r2SCAN+U predicts that AlMoO<sub>3</sub> in R32 has an energy of formation of -2.6 eV per atom.